Calculated properties

When the etch step (*O)3SnF + HF(g) → (*O)2SnF2···*OH (HF adding across the Sn-O back bond; Sn in place of the reacting Si atom) on α-cristobalite SiO2(101) with 4.9 single silanols per nm² (1.63 nm² cell) is calculated with r2SCAN+rVV10, the Sn-F distance at the transition state (a bond that the reaction forms) is 2.15 Å, the O-H distance at the transition state (a bond that the reaction forms) is 1.26 Å, the scissile F–H bond length in the transition structure is 1.12 Å and the lower limit on the imaginary-mode frequency νi at the saddle point is 486 cm^-1.